Computed values

With DD-PBE0 on HSE06 geometries, we obtain for Au on Si's site in 3C-SiC in F-43m (3C polytype, charge +2, spin 1/2, about C3v symmetry, nucleus: Si with 4 C at 1.87 to 1.88 Å, 5.03 Å from the atom with the most spin, mean of 3 alike) (remark: the isotropic part lacks core polarization) an isotropic hyperfine constant a(²⁹Si) of -3.23 MHz and a ²⁹Si anisotropic HFCC A_aniso (A∥ = A_iso + 2A_aniso) of -1.32 MHz. With r2SCAN on HSE06 geometries, we obtain for a vanadium-on-Si substitution in beta-trisilicon tetranitride (charge 0, spin 1/2, about Cs symmetry, nucleus: Si with 4 N at 1.71 to 1.74 Å, 2.96 Å from the atom with the most spin, mean of 2 alike) (remark: the isotropic part lacks core polarization) an isotropic hyperfine constant a(²⁹Si) of -27.2 MHz and a ²⁹Si anisotropic HFCC A_aniso (A∥ = A_iso + 2A_aniso) of -1.84 MHz. Calculations on substitutional Al complexed with substitutional Te in elemental silicon (charge 0, spin 1/2, about C3v symmetry, nucleus: Si with 3 Si at 2.34 Å and 1 Te at 2.62 Å, with the most spin, mean of 3 alike) with HSE (remark: the cell is far too small for this state; the isotropic part lacks core polarization) yield an isotropic hyperfine constant a(²⁹Si) of -11.8 MHz and a ²⁹Si anisotropic HFCC A_aniso (A∥ = A_iso + 2A_aniso) of -8.72 MHz. Calculations on Ge on Si's site next to Hf on Si's site in α-quartz SiO2 in P3221 (charge -1, spin 1/2, about C1 symmetry, nucleus: Si with 4 O at 1.59 to 1.63 Å, 3.08 Å from the atom with the most spin) with HSE (remark: a lower, rearranged state exists; the isotropic part lacks core polarization) yield an isotropic hyperfine constant a(²⁹Si) of -10.1 MHz and a ²⁹Si anisotropic HFCC A_aniso (A∥ = A_iso + 2A_aniso) of -0.80 MHz. Calculations on Si on Hf's site next to interstitial O in HfZrO4 in Pc (polar orthorhombic phase, Hf and Zr in alternate (001) planes, charge +1, spin 1/2, about C1 symmetry, nucleus: Si with 6 O at 1.73 to 1.88 Å, part of the defect, 1.83 Å from the atom with the most spin) with PBEsol on HSE06 geometries (remark: this charge is never the stable one; the isotropic part lacks core polarization) yield an isotropic hyperfine constant a(²⁹Si) of 14.2 MHz and a ²⁹Si anisotropic HFCC A_aniso (A∥ = A_iso + 2A_aniso) of -0.58 MHz. Calculations on a Ni-on-Si substitution in disilicon dinitride oxide in Cmc2_1 (charge +1, spin 5/2, about C1 symmetry, nucleus: Si with 1 O at 1.61 Å and 3 N at 1.71 to 1.76 Å, 3.12 Å from the atom with the most spin) with PBEsol on HSE06 geometries (remark: the isotropic part lacks core polarization) yield an isotropic hyperfine constant a(²⁹Si) of 1.90 MHz and a ²⁹Si anisotropic HFCC A_aniso (A∥ = A_iso + 2A_aniso) of -0.45 MHz. Calculations on a Si antisite on the Hf site complexed with an Y-on-Hf substitution in hafnium(IV) silicate in I4_1/amd (charge 0, spin 1/2, about Cs symmetry, nucleus: Si with 4 O at 1.59 to 1.70 Å, 1.7 Å from the atom with the most spin) with HSE (remark: a lower, rearranged state exists; the isotropic part lacks core polarization) yield an isotropic hyperfine constant a(²⁹Si) of 30.5 MHz and a ²⁹Si anisotropic HFCC A_aniso (A∥ = A_iso + 2A_aniso) of -1.06 MHz. Calculations on Ag on Si's site in zinc-blende SiGe in F-43m (an ordered alloy, charge -2, spin 1/2, about C1 symmetry, nucleus: Si with 4 Ge at 2.40 to 2.41 Å, 6.01 Å from the atom with the most spin) with DD-PBE0 on HSE06 geometries (remark: the isotropic part lacks core polarization) yield an isotropic hyperfine constant a(²⁹Si) of -22.4 MHz and a ²⁹Si anisotropic HFCC A_aniso (A∥ = A_iso + 2A_aniso) of -3.93 MHz. Calculations on a Si-on-La substitution complexed with a Zr-on-La substitution in A-lanthanum sesquioxide (charge +1, spin 1/2, about Cs symmetry, nucleus: Si with 4 O at 1.64 to 1.70 Å, 1 Zr at 3.09 Å and 2 La at 3.23 Å, part of the defect, 3.09 Å from the atom with the most spin) with r2SCAN on HSE06 geometries (remark: this charge is never the stable one; the isotropic part lacks core polarization) yield an isotropic hyperfine constant a(²⁹Si) of -38.8 MHz and a ²⁹Si anisotropic HFCC A_aniso (A∥ = A_iso + 2A_aniso) of -0.40 MHz. Calculations on a P-on-Si substitution in zircon-type ZrSiO4 (charge -2, spin 1/2, about C1 symmetry, nucleus: Si with 4 O at 1.66 to 1.74 Å and 1 P at 2.45 Å, 2.45 Å from the atom with the most spin) with HSE (remark: this charge is never the stable one; the isotropic part lacks core polarization) yield an isotropic hyperfine constant a(²⁹Si) of -40.0 MHz and a ²⁹Si anisotropic HFCC A_aniso (A∥ = A_iso + 2A_aniso) of -4.59 MHz. With r2SCAN on HSE06 geometries, we obtain for Si on Zr's site next to Si on Zr's site in monoclinic ZrO2 in P21/c (charge +1, spin 1/2, about C1 symmetry, nucleus: Si with 4 O at 1.64 to 1.66 Å, part of the defect, 2.89 Å from the atom with the most spin) (remark: the isotropic part lacks core polarization) an isotropic hyperfine constant a(²⁹Si) of 18.4 MHz and a ²⁹Si anisotropic HFCC A_aniso (A∥ = A_iso + 2A_aniso) of -0.54 MHz.